gas-phase electron-impact dissociative ionization e + Mo(C₄H₆)(CO)₂ → Mo(C₄H₆)(CO)⁺ + CO + 2e, ligand: butadiene / CCSD(T)//ωB97X-D3(BJ) (remark: not checked against measurements; a ground state's spin is unsure) / thermochemical threshold at 0 K 8.57 eV
gas-phase dissociative ionization e⁻ + P(iPr)3 → P(iPr)2 + iPr⁺ + 2 e⁻ / ωB97M-V//ωB97X-D3(BJ) (remark: not checked against measurements) / thermochemical threshold at 0 K 10.05 eV
amorphous indium gallium oxide with an atomic In:Ga ratio of 1:5, O atom (neighbours Ga at 1.84 Å (which has 4 O), Ga at 1.88 Å (5 O), In at 2.09 Å (4 O); 2.92 Å from the defect) at an O vacancy with one H 3.9 Å away (charge 0; as H on metal; the missing O was bonded to 1 In and 2 Ga; the metals nearest to the vacant site are Ga at 1.8 Å, In at 1.8 Å, Ga at 2.3 Å, In at 3.3 Å and Ga at 3.5 Å) / HSE06 on r²SCAN geometries (remark: a learned potential made the glass; this form is never the stable one in HSE06) / s-channel spin population in the atom's projector augmented-wave sphere 0.006 electrons / α minus β p-electron population in the atom's PAW sphere 0.057 electrons
wurtzite AlN (space group P63mc), Mg on Al's site next to Mg on Al's site, charge -1, spin 1/2, about Cs symmetry, nucleus: Mg with 4 N at 2.00 to 2.07 Å, part of the defect, 2.07 Å from the atom with the most spin / r²SCAN on HSE06 geometries / ²⁵Mg quadrupolar coupling constant C_Q 9.20 MHz / ∫(ρ↑ − ρ↓) dV over the atom's Voronoi cell 0.008 electrons
Ca-doped wurtzite ZnS with Ca on 41.7% of cation sites, stress-free, Zn₂₈Ca₂₀S₄₈ SQS supercell, one configuration, monodomain / LDA (remark: not checked against measurements) / film piezoelectric modulus d33,f under substrate clamping, along c 22.42 pm/V
clean AlAs(001) with the c(4×4)β reconstruction, reaction H2(g) → H* + H* (dissociative adsorption) at the two atoms of one dimer (bare As and bare As), dimer at the centre of its block, simulation cell of 1.28 nm² / r²SCAN+rVV10 (remark: other bonds change too) / length of the shorter of the two newly formed H–As bonds in the product 1.51 Å / newly formed H-As bond length in the product (longer of two) 1.56 Å
amorphous indium gallium oxide with an atomic In:Ga ratio of 3:1, In atom (bonded to 6 O; to 5 O without the defect; 3.76 Å from the defect) at an O vacancy with one H 2.3 Å away (charge -1; as H on metal; the missing O was bonded to 3 In; the metals nearest to the vacant site are In at 1.3 Å, In at 2.0 Å, In at 2.5 Å, In at 3.7 Å and In at 3.8 Å) / HSE06 on r²SCAN geometries (remark: such values missed their lab check, which had only other elements; a learned potential made the glass; the structure isn't a minimum in HSE06; it may ionize in a larger cell; metals trap two of the electrons, and in HSE06 such forms are almost never as stable as charge +1) / ¹¹⁵In quadrupole coupling C_Q (eQV_zz/h) -364 MHz
4H-carborundum, Ta_Si center, 4H polytype, charge -1, spin 1, on the quasi-cubic site of Si, about C3v symmetry, nucleus: Ta with 5 C at 2.07 to 2.77 Å, part of the defect and with the most spin / DD-PBE0 on HSE06 geometries (remark: transition-metal guests' couplings missed their lab check; much of the isotropic part may be the PAW potential's error; the PAW potential made test molecules' isotropic parts too large; the orbital term is left out, and may be large; the isotropic part lacks core polarization) / ¹⁸¹Ta isotropic hyperfine constant a -223 MHz
HCOOH(ads) → COOH(ads) + H(ads) on Me-amd-precovered (2.5 nm⁻²) Ir(111), 1.61 nm² cell, Me-amd: N,N'-dimethylacetamidinate / optB88-vdW//rev-vdW-DF2 (remark: the same calculation in rev-vdW-DF2 missed its lab check on clean surfaces' barriers; any barrier to entering the layer is left out) / transition-state energy referenced to the vapour-phase reactant -0.20 eV
TiN(100) with one Ti at 0.2 Å depth replaced by Ni / RPBE on rescaled rev-vdW-DF2 geometries (remark: the same calculation in rev-vdW-DF2 missed its lab check on pure metals; run without spin, though it may be magnetic) / substitution energy relative to bulk Ti and ferromagnetic bulk Ni 3.87 eV / segregation energy ΔE_seg referenced to a like site 4.2 Å beneath the surface (negative values favour this site) -0.30 eV
a-InGaZnO (In:Ga:Zn = 4:1:1), Zn atom (bonded to 5 O; 3.37 Å from the defect) at an O vacancy holding two H (charge +2; as one H on metal and a hydroxyl; the missing O was bonded to 4 In; nearest metals In at 2.1 Å, In at 2.3 Å, In at 2.5 Å, In at 2.6 Å and Ga at 3.3 Å) / HSE06 on r²SCAN geometries (remark: such values missed their lab check; a learned potential made the glass) / ⁶⁷Zn quadrupole coupling constant (C_Q) -13.9 MHz
the gas-phase ion-pair formation e⁻ + NbCl4(NEtMe) → NbCl4⁻ + NEtMe⁺ (rearranged) + e⁻ / PBE0-D3(BJ)//ωB97X-D3(BJ) (remark: not checked against measurements) / thermochemical threshold at 0 K 5.15 eV